Simulation summary

Task: estimate the r2SCAN with HSE06 band edges result for Ta substituting for Mo in silver dimolybdate (space group P-1) (atomic position 2i: 0.24, 0.73, 0.04).
Answer: transition level above valence band (0/-1) 0.97 eV and transition level below conduction band (0/-1) 2.11 eV

Q: What does HSE06 give for Sn substituting for Sb in antimony(III) sulfate (space group P2_1/c) (4e Wyckoff site, (x, y, z) = (0.12, 0.2, 0.44))?
A: The transition level above valence band (+1/-1) is 1.92 eV and the transition level below conduction band (+1/-1) is 3.66 eV.